Within mBEEF, orthorhombic Ba3Sn2O7 (Cmmm, No. 65) is found to have an effective mass of electrons of 0.33 m₀. hexagonal V3Nb3Ge2Si (P-62m, No. 189) was studied in DFT (r2SCAN), where its density of states within about 0.2 eV of the Fermi energy equals 0.254 states/eV per atom, its electron spin polarization in an energy window around EF equals -10.09 % and its largest on-site spin moment equals 1.421 μB. Within optB88-vdW, monoclinic Mo2As2P (Cm, No. 8) (remark: doubtful: it includes the strain energy of another functional's geometry) is found to have a formation energy of -0.28 eV per atom. rhombohedral Ga3AlAs3Sb (R3m, No. 160) (-2.4% (0001) biaxial strain) was studied in GFN1-xTB (tight binding), where its V/N equals 23.8 A^3/atom. Within hybrid DFT (HSE06), trigonal Rh3Zn2Sb (P-3m1, No. 164) (remark: doubtful: it includes the strain energy of another functional's geometry) is found to have a formation energy of -0.67 eV per atom. Within HSE06+D3, triclinic C20H17ClN2O4 (P1, No. 1) (under 2 GPa pressure) (remark: doubtful) is found to have a hole effective mass (harmonic mean over directions) of 2.855 m₀. tetragonal ordered MnAl0.5In0.5 (P4/mmm, No. 123) was studied in DFT (PBEsol), where its V/N equals 14.6 A^3/atom. monoclinic C12H30I4N2 (C2/m, No. 12) (under 6 GPa pressure) was studied in WC, where its calculated smallest direct gap equals 1.629 eV. rhombohedral YVNi2Sn2 (R3m, No. 160) was studied in DFT (LDA), where its calculated energy gap equals 0.37 eV. Within DFT (r2SCAN), Ba2Ag4Sn3P (P-4m2) is found to have a crystal density of 7.046 g/cm³, an average distance from each atom to its closest neighbor of 2.941 Å, a lattice parameter a of 4.819 Å, a c-axis lattice parameter of 11.09 Å and a mean distance d_avg of the 4 nearest atoms from the P site of 2.750 Å. Within OFR2, triclinic C8H14O6Se2 (P-1, No. 2) (remark: doubtful) is found to have a hole effective mass (harmonic mean over directions) of 4.054 m₀. Within DFT (r2SCAN), monoclinic PbGe6S2Se5 (C2/m, No. 12) (remark: doubtful: it includes the strain energy of another functional's geometry) is found to have a formation energy of -0.19 eV per atom. Within SevenNet-0 (machine-learned potential), rhombohedral CdIrF6 (R-3, No. 148) is found to have a V/N of 15.6 A^3/atom. Within PBEsol+DMFT, cubic Mn2CoIn (F-43m, No. 216) (+2.4% (001) biaxial strain) is found to have a largest local d moment surviving at long times in the paramagnet of 3.335 μB and a largest unscreened (instantaneous) d-shell local moment of 3.541 μB. Within HISS+SOC, tetragonal La2SiO2 (I4/mmm, No. 139) is found to have a calculated energy gap of 0.00 eV. Within DFT (r2SCAN), CuCo5 (Cmmm) (+0.75% biaxial strain in the (100) plane) is found to have a density of states within about 0.2 eV of the Fermi energy of 0.677 states/eV per atom, an electron spin polarization in an energy window around EF of -61.27 %, a largest on-site spin moment of 1.993 μB, a strain energy of 0.974 meV/atom and a mean in-plane stress σ∥ (positive = tensile) of 1.838 GPa.